Formula & System & Method & Remark & Result \\
\hline
hydroxylated monoclinic HfO$_2$($\bar{1}$11) surface with terminal and bridging OH densities of 2.3 and 2.3 nm⁻², respectively & reaction O-H* + Fe(iPr-amd)2 → O-Fe(iPr-amd)* + HiPr-amd (first ligand exchange; iPr-amd = N,N'-diisopropylacetamidinato), 1.31 nm² cell & transition-state theory on HSE06-D3(BJ)//r²SCAN+rVV10 & r2SCAN+rVV10 missed its lab check on barriers; crowded by its periodic images; the products lie above the transition state & log10 of the rate constant in s⁻¹ from the adsorbed state at 100 °C 7.2; log10 of the rate constant in s⁻¹ from the adsorbed state at 200 °C 8.4; log10 of the rate constant in s⁻¹ from the adsorbed state at 300 °C 9.3; log10 of the rate constant in s⁻¹ from the adsorbed state at 400 °C 9.8 \\
non-crystalline In–Ga–Zn oxide with [In]:[Ga]:[Zn] = 3:2:1 & In atom (bonded to 5 O; to 6 O without the defect; 2.54 Å from the defect) at an O vacancy with one H 2.4 Å away (charge -1; as H on metal; the missing O was bonded to 1 In, 1 Ga and 2 Zn; the metals nearest to the vacant site are In at 1.7 Å, In at 1.9 Å, Ga at 2.5 Å, In at 2.5 Å and In at 3.4 Å) & r²SCAN & such values missed their lab check, which had only other elements; a learned potential made the glass; it may ionize in a larger cell; metals trap two of the electrons, and in HSE06 such forms are almost never as stable as charge +1 & ¹¹⁵In C_Q 297 MHz; quadrupolar asymmetry 0.78 \\